Computed values

When TiFeAl2 (F-43m) is calculated with WC, the theoretical E<sub>g</sub> is 0.6 eV.
When the (001) surface of KLiCu2Br4 (I222) (8.3 Å film) is calculated with GW (G₀W₀@r²SCAN), the theoretical E<sub>g</sub> is 5.0 eV.
When PtCu4 (I4/mmm) is calculated with HSE06 hybrid DFT, the theoretical E<sub>g</sub> is 0.0 eV.
We ran HISS on MgI<sub>2</sub> (R-3m, no. 166) and found that its theoretical E<sub>g</sub> is 4.9 eV.
We ran DFT (PBEsol) on a (010) film of InSn<sub>5</sub> (t<sub>film</sub> ≈ 14 Å, surface ∥ parent {110}_tet) and found that its theoretical E<sub>g</sub> is 0.0 eV.
When the (100) surface of CaGa3Al (I4mm) (6.5 Å film) is calculated with HSE06 hybrid DFT, the theoretical E<sub>g</sub> is 0.0 eV.
We ran HISS+SOC on SnPtO<sub>4</sub>(110) (I4<sub>1</sub>md, no. 109) (thickness t = 9.3 Å) and found that its theoretical E<sub>g</sub> is 2.8 eV.
When Sn<sub>4</sub>SbAs<sub>2</sub>(101) (I-42m, no. 121) (thickness t = 10.5 Å) is calculated with HSE12s, the theoretical E<sub>g</sub> is 0.0 eV.
We ran r²SCAN+D3(BJ)-ATM on SrRuZnP(101) (P4/nmm, no. 129) (thickness t = 11.1 Å) and found that its theoretical E<sub>g</sub> is 0.0 eV.
When PtPdV6Ge4 (Pm) is calculated with HSE06 hybrid DFT, the theoretical E<sub>g</sub> is 0.0 eV.
When CrFePd<sub>5</sub>Pt (Amm2, no. 38) is calculated with DFT (PBEsol), the theoretical E<sub>g</sub> is 0.0 eV.
When the (100) surface of Bi2O2Se (C2/c) (16.5 Å film) is calculated with r2SCAN meta-GGA, the theoretical E<sub>g</sub> is 1.7 eV.
When Ru<sub>2</sub>Pt<sub>3</sub>(10-11) (R-3m, no. 166) (thickness t = 9.4 Å) is calculated with HSE06 hybrid DFT, the theoretical E<sub>g</sub> is 0.0 eV.
When InGa<sub>4</sub>P<sub>4</sub>As (Cm, no. 8) is calculated with r2SCAN meta-GGA, the theoretical E<sub>g</sub> is 1.7 eV.
When In<sub>5</sub>AsP<sub>3</sub>Sb (P1, no. 1) is calculated with r²SCAN-L, the theoretical E<sub>g</sub> is 0.4 eV.
When the (010) surface of Pd6ZnIn5 (C2/m) (6.8 Å film) is calculated with HSE06 hybrid DFT, the theoretical E<sub>g</sub> is 0.0 eV.
When La<sub>3</sub>RhPt<sub>2</sub>Sn<sub>3</sub>(10-10) (P-62m, no. 189) (thickness t = 6.6 Å) is calculated with HSE06 hybrid DFT, the theoretical E<sub>g</sub> is 0.0 eV.
We ran PBEsol+DMFT on Nb<sub>7</sub>WCo<sub>16</sub> (P-43m, no. 215) and found that its theoretical E<sub>g</sub> is 0.0 eV.
When RuIr<sub>8</sub>(110) (I4/mmm, no. 139) (thickness t = 11.5 Å) is calculated with HSE06 hybrid DFT, the theoretical E<sub>g</sub> is 0.0 eV.
We ran HSE06 hybrid DFT on HfTiAuCu (P4mm, no. 99) and found that its theoretical E<sub>g</sub> is 0.0 eV.
We ran MS0 on a sheet of MnGeCl4 (C2/m) (2 layers) and found that its theoretical E<sub>g</sub> is 3.3 eV.
We ran HSE12 on Al<sub>8</sub>Si(101) (I4/mmm, no. 139) (thickness t = 10.8 Å) and found that its theoretical E<sub>g</sub> is 0.0 eV.
We ran HISS on IrNi<sub>3</sub>B<sub>2</sub> (C2/m, no. 12) and found that its theoretical E<sub>g</sub> is 0.0 eV.
When a sheet of TaSeTe (P3m1) (4 layers) is calculated with DFT-LDA, the theoretical E<sub>g</sub> is 0.0 eV.
When Co(0001) (P6/mmm, no. 191) (thickness t = 6.4 Å) is calculated with PBEsol+DMFT, the theoretical E<sub>g</sub> is 0.0 eV. Experiment gives bulk Co (phase not stated) a band gap of 0 eV (a metal, no gap).
We ran GW (G₀W₀@r²SCAN) on the (100) surface of RbLi2F3 (I4/mmm) (5.8 Å film) (remark: doubtful) and found that its theoretical E<sub>g</sub> is 9.8 eV.
When RhCo<sub>2</sub>Ni(110) (P4mm, no. 99) (thickness t = 7.2 Å) is calculated with HSE06 hybrid DFT, the theoretical E<sub>g</sub> is 0.0 eV.
When NbNiGe (Pnma, no. 62) is calculated with PBEsol+DMFT, the theoretical E<sub>g</sub> is 0.0 eV.
We ran HSE06 hybrid DFT on MgInSnBi(110) (P4mm, no. 99) (thickness t = 7.3 Å) and found that its theoretical E<sub>g</sub> is 0.0 eV.
When Ba<sub>2</sub>TaN<sub>3</sub>(001) (C2/c, no. 15) (thickness t = 6.6 Å) is calculated with HSE12s, the theoretical E<sub>g</sub> is 2.5 eV.
When Sc<sub>2</sub>SbTe(110) (P4/mmm, no. 123) (thickness t = 11.6 Å) is calculated with DFT-LDA, the theoretical E<sub>g</sub> is 0.0 eV.
When the (101) surface of W2Mo5 (I4/mmm) (9.3 Å film) is calculated with HSE06 hybrid DFT, the theoretical E<sub>g</sub> is 0.0 eV.